Calculated properties

Tl$_2$BeF$_4$ (P3); vdW-DF-cx; ρ 6.56 g/cm^3; E$_{compound}$ − E$_{competing}$ phases 44 meV atom⁻¹
GaAl (C2/m); DFT (r2SCAN); ρ 4.09 g/cm^3; density of states at the Fermi energy 0.141 per eV per atom
Ti$_2$O$_3$(C$_2$O$_4$) (P2/m); r²SCAN+rVV10; ρ 2.57 g/cm^3; E$_{compound}$ − E$_{competing}$ phases 106 meV atom⁻¹; crystal binding energy relative to isolated atoms 6.41 eV/atom
Ni$_2$BeSi$_2$ (P3m1); DFT (r2SCAN); ρ 5.35 g/cm^3; crystal binding energy relative to isolated atoms 4.91 eV/atom; density of states at the Fermi energy 0.225 per eV per atom